Simulation summary

ordered Ge$_{0.5}$Si$_{2.5}$N$_{4}$ (Pm, monoclinic), neutral N vacancy ($\mathrm{V_{N}}$) (site 1 of 8), 28-atom cell, from the pure elements / PBE (remark: doubtful) / defect formation energy 4.2 eV
BiSbTe$_{3}$ (R3m, rhombohedral), free-standing 2D crystal, 3 layers / PBE+D3(BJ) / m$_{e}$* 0.09 m0
ordered CdS$_{0.6}$Se$_{0.2}$Te$_{0.2}$ (R3m, rhombohedral), (11-20) face, 6.4 Å film / r2SCAN / ionisation energy 5.9 eV
2H-TaS$_{2}$ (P6$_{3}$/mmc, hexagonal), free-standing 2D crystal, 1 layer / PBE+D3(BJ) / cleavage energy E$_{cl}$ 0.5 J m-2